Q: What does WC give for Ga3Te2S (P-3m1) (P-3m1 order with 33% unlike pairs)?
A: The D(E) averaged from about 0.4 eV below to about 0.4 eV above E_F is 0.408 states/eV per atom.

Task: estimate the DFT-PBEsol result for TiWHf2O8 (#35) (-3.6% [001] uniaxial strain, lateral dimensions fixed).
Answer: D(E) averaged from about 0.4 eV below to about 0.4 eV above E_F 0.372 states/eV per atom, spin polarisation of the electronic states near the Fermi level 38.69 %, maximum local spin moment 0.879 Bohr magnetons, energy relative to the unstrained structure 21.67 meV per atom and uniaxial stress (+ tensile, − compressive) -15.92 GPa

Q: What does DFT (LDA) give for Ti4FeS8 (C2/m) (at 10 GPa)?
A: The D(E) averaged from about 0.4 eV below to about 0.4 eV above E_F is 0.453 states/eV per atom.

Q: What does DFT-PBEsol give for CdCaTe2Se8 (#82) (pressurized to 4 GPa)?
A: The D(E) averaged from about 0.4 eV below to about 0.4 eV above E_F is 0.461 states/eV per atom.

Q: What does DFT-PBE give for Nb2Se3Te (#187) (P3m1 ordering, 15% unlike pairs) (remark: doubtful)?
A: The D(E) averaged from about 0.4 eV below to about 0.4 eV above E_F is 0.731 states/eV per atom.

Task: estimate the DFT (r2SCAN) result for VTaSe5 (#63) (pressurized to 6 GPa).
Answer: D(E) averaged from about 0.4 eV below to about 0.4 eV above E_F 0.558 states/eV per atom

Q: What does BLYP give for Rh6ScC2Se2 (#6)?
A: The D(E) averaged from about 0.4 eV below to about 0.4 eV above E_F is 0.717 states/eV per atom.

Q: What does DFT (LDA) give for Al6N5P (#156)?
A: The D(E) averaged from about 0.4 eV below to about 0.4 eV above E_F is 0.079 states/eV per atom.

Task: estimate the DFT-PBEsol result for TiVHfN3 (#164) (P-3m1 ordering, 33% unlike pairs).
Answer: D(E) averaged from about 0.4 eV below to about 0.4 eV above E_F 0.517 states/eV per atom and ΔE relative to the P3m1 configuration 1.093 meV per atom

Task: estimate the rSCAN result for CuMn5Se6 (#148) (remark: not the ground state).
Answer: D(E) averaged from about 0.4 eV below to about 0.4 eV above E_F 0.377 states/eV per atom, spin polarisation of the electronic states near the Fermi level 50.98 % and maximum local spin moment 4.243 Bohr magnetons

Task: estimate the AM05 result for In (#166).
Answer: D(E) averaged from about 0.4 eV below to about 0.4 eV above E_F 0.442 states/eV per atom

Task: estimate the DFT (r2SCAN) result for NbWAl10 (R-3).
Answer: D(E) averaged from about 0.4 eV below to about 0.4 eV above E_F 0.198 states/eV per atom

Q: What does DFT (LDA) give for PtSb2 (#157) (fixed PtBi2 cell)?
A: The D(E) averaged from about 0.4 eV below to about 0.4 eV above E_F is 0.441 states/eV per atom.

Task: estimate the DFT (r2SCAN) result for AuCu5Sn6 (P-3m1) (at 8 GPa).
Answer: D(E) averaged from about 0.4 eV below to about 0.4 eV above E_F 0.280 states/eV per atom

Task: estimate the DFT-PBE result for GaIn7NSb7 (#8).
Answer: D(E) averaged from about 0.4 eV below to about 0.4 eV above E_F 0.167 states/eV per atom

Q: What does DFT-PBEsol give for InSb-IV (#63) (uniaxial strain ∥ [001]: -0.8%)?
A: The D(E) averaged from about 0.4 eV below to about 0.4 eV above E_F is 0.381 states/eV per atom, the energy relative to the unstrained structure is 0.373 meV per atom and the uniaxial stress (+ tensile, − compressive) is -0.439 GPa.